| Formula | Method | Shortest bond from adsorbate C to surface W [Å] | Shortest bond from adsorbate H to surface W [Å] | Longest C-H bond length within the adsorbate [Å] | Longest C-C bond length within the adsorbate [Å] |
|---|---|---|---|---|---|
| CH3CCH2_ads on tungsten (110) | rev-vdW-DF2 | 2.21 | 2.04 | 1.16 | 1.52 |